Calculated properties

Q: What does DFT (PBEsol) give for Zn migration along the Σ5 (210)[001] symmetric tilt grain boundary in fcc Al (remark: the same calculation in r2SCAN missed its lab check)?
A: The ΔE_seg (reference: most stable solute site in bulk Al, negative = segregation favored) is -0.19 eV.